{"formula": "TiWReAu", "sg": "P4/nmm", "xc": "r2SCAN", "formation energy [eV per atom]": -0.28}
{"formula": "orthorhombic TaMnAl(021)", "sg": "Cmcm, no. 63", "xc": "r2SCAN", "E_surf [J/m2]": 2.50}
{"formula": "rhombohedral Y5Ge4", "sg": "R3, no. 146", "xc": "r2SCAN", "formation energy [eV per atom]": -0.91}
{"formula": "tetragonal UZr3C4", "sg": "I4/mmm, no. 139", "xc": "r2SCAN", "K0 [GPa]": 228}
{"formula": "orthorhombic Ti11N13(100)", "sg": "Fmmm, no. 69", "xc": "r2SCAN", "E_surf [J/m2]": 0.93}
{"formula": "trigonal K2SeO3", "sg": "P-3m1, no. 164", "xc": "r2SCAN", "volume [Å3/atom]": 19.1}
{"formula": "orthorhombic CuO2", "sg": "Pnnm, no. 58", "xc": "r2SCAN+U+rVV10", "maximum on-site magnetic moment [μB]": 0.62, "saturation magnetic polarisation Js [T]": 0.00, "FM stabilisation energy against the most favourable competing order [meV per magnetic atom]": -44}
{"formula": "rhombohedral ordered NiGe0.5Si1.5", "sg": "R3m, no. 160", "xc": "r2SCAN", "formation energy [eV per atom]": -0.27}
{"formula": "rhombohedral Ta2Mo2O11(0001)", "sg": "R-3m, no. 166", "xc": "band alignment in G0W0 (on r2SCAN's bands)", "E_vac − E_VBM at the G0W0 level [eV]": 9.96, "EA (G0W0, most stable surface) [eV]": 5.40}
{"formula": "orthorhombic VO", "sg": "Pmmn, no. 59", "xc": "HSE06", "calculated energy gap [eV]": 3.23}
{"formula": "tetragonal Pb3O2(OH)2(101)", "sg": "P-42_1c, no. 114", "case": "against: GaAs", "xc": "band alignment (HSE06, as a correction to r2SCAN+rVV10)", "conduction-band discontinuity with respect to GaAs (HSE06 hybrid functional, lowest-energy surface) [eV]": 2.26, "hybrid-functional (HSE06) hole barrier ΔEv from GaAs for the most stable surface [eV]": -0.06, "HSE06 min(CBO, VBO) vs. GaAs [eV]": -0.06}
{"formula": "rhombohedral ordered SnTe0.25S0.75", "sg": "R3, no. 146", "xc": "HSE06", "calculated energy gap [eV]": 0.98}
{"formula": "Ti2Ni4Pd5Al", "sg": "P4/mmm", "xc": "LDA", "modulus of elasticity in shear [GPa]": 100, "modulus of elasticity [GPa]": 262}
{"formula": "YZrAs2", "sg": "P63/mmc", "xc": "r2SCAN", "net magnetization [Bohr magnetons per atom]": 0.00}
{"formula": "triclinic BaMg3GeN4", "sg": "P-1, no. 2", "xc": "r2SCAN", "modulus of elasticity in shear [GPa]": 75, "modulus of elasticity [GPa]": 186}
{"formula": "orthorhombic ordered TlCd1.5Zn0.5O5B(001)", "sg": "Pbam, no. 55", "xc": "r2SCAN", "E_surf [J/m2]": 0.65}
{"formula": "hexagonal InAlO3", "sg": "P6_3/mmc, no. 194", "case": "H_{i} center", "xc": "the study of a defect (r2SCAN, against HSE06's band edges)", "defect formation energy for a midgap Fermi level, minimized over the allowed atomic chemical potentials [eV]": 0.67}
{"formula": "triclinic Ca3N2", "sg": "P-1, no. 2", "xc": "r2SCAN", "calculated density [g/cm^3]": 2.66, "decomposition energy (negative if stable) [meV per atom]": 49, "atomisation energy per atom [eV per atom]": 4.07, "observed": "Ca3N2 (cubic, Ia-3): density = 2.64 g/cm³"}
{"formula": "monoclinic Ag3PbZn4In(AsO4)6(010)", "sg": "C2, no. 5", "xc": "r2SCAN", "E_surf [J/m2]": 0.68}
{"formula": "triclinic Li2Y14IrO14I19", "sg": "P-1, no. 2", "xc": "r2SCAN", "net magnetization [Bohr magnetons per atom]": 0.00}
{"formula": "ZrSe2", "sg": "Cmcm", "xc": "r2SCAN+rVV10", "calculated density [g/cm^3]": 5.15, "atomisation energy per atom [eV per atom]": 5.24, "observed": "ZrSe2 (P-3m1): density = 5.47 g/cm³, cohesive energy = 5.09 eV per atom (heats of formation)"}
{"formula": "triclinic Ca8La8MnFe8Ta7O48", "sg": "P1, no. 1", "xc": "r2SCAN+U", "volume [Å3/atom]": 12.5}
{"formula": "TaNb11Si11B", "sg": "Imm2", "xc": "r2SCAN", "volume [Å3/atom]": 15.0}
{"formula": "monoclinic K15MgIn15SnO32", "sg": "Cm, no. 8", "xc": "r2SCANh", "net magnetization [Bohr magnetons per atom]": 0.00}